First-principles data

A C atom (in C2H6Ga; bonded to 3 H and Ga; one of 2 alike) of reacted GaMe3 (split into C2H6Ga (on O) and CH3 (on Si)) on non-crystalline SiO2 carrying 4.1 Si-CH3 terminations per nm² of surface (coverage 0.69 per nm²) was studied in HSE06 ΔSCF on r²SCAN+rVV10 geometries (remark: its lab check passed, but had no case like this; one small patch, and a learned potential made the glass; other products may be lower), where its E_B(C 1s) (adsorbate-free surface E_vac = 0, calibrated to one experimental line) equals 289.44 eV.